amorphous In-Ga-Zn-O (In:Ga:Zn = 3:2:1), In atom (bonded to 6 O; 3.99 Å from the defect) at an O vacancy holding one H (charge -1; as H on metal; the missing O was bonded to 2 In, 1 Ga and 1 Zn; nearest metals Zn at 1.8 Å, Ga at 2.0 Å, In at 2.2 Å, In at 2.6 Å and In at 3.3 Å)
functional: r2SCAN meta-GGA
remark: not checked against measurements; a learned potential made the glass; it may ionize in a larger cell; metals trap two of the electrons, and in HSE06 such forms are almost never as stable as charge +1; includes a lasting rearrangement of the glass; without the cell's charged background, about 0.2 eV higher per unit of positive charge; with the core hole its sign may differ
initial-state In 1s binding energy relative to the average for indium in the defect-free film: 0.17 eV
initial-state In 1s core-level binding energy shift relative to the same atom in the defect-free structure: -0.01 eV

In-Ga-O in the amorphous phase (In:Ga at. ratio 2:1), In atom (bonded to 5 O; 3.84 Å from the defect) at interstitial H (charge +1; as a hydroxyl; nearest metals In at 2.3 Å, Ga at 2.4 Å, Ga at 2.7 Å, In at 3.0 Å and In at 3.2 Å)
functional: r2SCAN meta-GGA
remark: not checked against measurements; a learned potential made the glass; without the cell's charged background, about 0.2 eV higher per unit of positive charge; with the core hole its sign may differ
initial-state In 1s binding energy relative to the average for indium in the defect-free film: 0.30 eV
initial-state In 1s core-level binding energy shift relative to the same atom in the defect-free structure: 0.22 eV